Within HSE06 hybrid DFT, a (0001) slab of AmCl3 (americium(III) chloride) (P6_3/m, no. 176) (slab thickness = 4.1 Å) (remark: doubtful) is found to have a computed band gap of 2.66 eV. Ti substituting for As in NaFr2AsBr6 (Fm-3m, no. 225) (1/4 substitution) was studied in r2SCAN meta-GGA, where its net spin moment of the cell equals 1 μB and its largest spin moment on one atom equals 0.942 μB. Neutral B in an interstitial position in AgPd3Ba2Sb4 (P-4m2, no. 115) (vs. pure elements, 30 atoms/cell) was studied in r²SCAN+rVV10 (remark: doubtful: it includes the strain energy of another functional's geometry), where its formation energy equals 1.62 eV. Within HSE06 hybrid DFT, the (010) surface of Ni3Sb2As2 (P21/c) (15.9 Å film) (remark: doubtful: it includes the strain energy of another functional's geometry) is found to have a surface energy of 0.81 J/m2. Y substituting for Sr in SrAg5 (F-43m) (1 in 4) was studied in DFT (PBEsol), where its substitution energy equals -0.19 eV. Within DFT (PBEsol), Pb substituting for Ga (site 1 of 3) in Ga4Pd3PtSr2 (P-4m2, no. 115) (1/16 substitution) is found to have a density of states within about 0.4 eV of the Fermi level of 0.510 states/eV per atom. Within MACE-MPA-0 (machine-learned potential), CuRu4Zr5 (P4/mmm, no. 123) is found to have an elastic constant C44 of 45.08 GPa, a Poisson's ratio (Hill average) of 0.347, a longitudinal speed of sound in a polycrystal of 5.221 km/s, a transverse speed of sound in a polycrystal of 2.529 km/s and an elastic Debye temperature of 325.0 K. Within optB86b-vdW, a neutral O vacancy (site 3 of 4) in ThBaP2O8 (C2/c, no. 15) (vs. pure elements, 48 atoms/cell) (remark: doubtful: it includes the strain energy of another functional's geometry) is found to have a formation energy of 4.88 eV. CoRh3Ru3(11-20) surface (R3m, no. 160) (slab thickness = 5.3 Å) was studied in r2SCAN meta-GGA, where its surface energy equals 2.68 J/m2. Within r2SCAN meta-GGA, Hf5ScN5 (P-1, no. 2) is found to have a density of states within about 0.4 eV of the Fermi level of 0.310 states/eV per atom. alpha-molybdenum diboride(11-20) surface (slab thickness = 4.5 Å) was studied in r²SCAN+rVV10, where its work function equals 5.28 eV. YAsS (Pnma) was studied in PET-MAD-S 1.6 (machine-learned potential), where its volume equals 20.9 Å³/atom. Within HSE06 hybrid DFT, Ga substituting for Ge (4-fold site) in Rh4MgSr2Ge3 (C222, no. 21) (1/9 substitution) is found to have a substitution energy of 0.00 eV. The (100) surface of Pb4CdTe5 (C2/m) (11.6 Å film) was studied in r²SCAN-L, where its computed smallest direct gap equals 0.772 eV. Pb substituting for Ta in 1T-tantalum disulfide (1/18 substitution) was studied in HSE06+D3(BJ), where its substitution energy equals 4.09 eV. Within r²SCAN+rVV10, a neutral Sr vacancy in NbScSr2O6 (C2/m, no. 12) (supercell size: 30 atoms) is found to have a net spin moment of the cell of 2 μB and a largest spin moment on one atom of 0.370 μB. Ag substituting for Rh (9-fold site) in Al5Rh2 (P6_3/mmc, no. 194) (1/8 substitution) was studied in HSE06 hybrid DFT, where its density of states within about 0.4 eV of the Fermi level equals 0.214 states/eV per atom. Within DFT (PBEsol), the neutral Cs self-interstitial in TiCs2Sb2 (Ibam, no. 72) (supercell size: 30 atoms) is found to have a computed gap between filled and empty levels of 0.047 eV. Within DFT (PBEsol), a neutral Ge vacancy (site 3 of 3) in Sn2Ge3 (C2/m, no. 12) (supercell size: 30 atoms) is found to have a density of states within about 0.4 eV of the Fermi level of 0.256 states/eV per atom. Zn substituting for Au in AuNiPd2 (P4/mmm, no. 123) (1/8 substitution) was studied in DFT (PBEsol), where its lattice constant a equals 2.769 Å, its lattice constant c equals 7.347 Å, its mean distance from the doped site to its 12 nearest neighbours equals 2.776 Å and its change in volume per atom equals -0.782 %. Within r²SCAN+D3(BJ)-ATM, a neutral Ti-on-Nb antisite in Ti3Nb2Al2C3 (R-3m) (40-atom cell) is found to have a density of states within about 0.4 eV of the Fermi level of 0.343 states/eV per atom. Re substituting for Ag in tetragonal silver indium selenide (1/10 substitution) was studied in PET-OMat-S (machine-learned potential), where its substitution energy equals 3.61 eV. SnZr8(1 1 0) surface (I4/mmm, no. 139) (slab thickness = 20.4 Å) was studied in DFT (PBEsol), where its work function equals 4.10 eV. Zn5Ag4(1 0 0) surface (I4/mmm, no. 139) (slab thickness = 16.5 Å) was studied in HSE06 hybrid DFT, where its work function equals 4.05 eV.